amorphous InGaZnO4 cooled from the melt at 3 K/ps, O atom (bonded to 2 In, 1 Ga and 1 Zn; 3.05 Å from the defect) at interstitial H (charge +1; as a hydroxyl; nearest metals Zn at 2.4 Å, In at 2.6 Å, In at 2.7 Å, Zn at 2.9 Å and Zn at 3.0 Å) / r2SCAN (remark: such values missed their lab check; a learned potential made the glass) / electric quadrupole coupling constant C_Q of the O-17 nucleus: 1.85 MHz / η (EFG): 0.23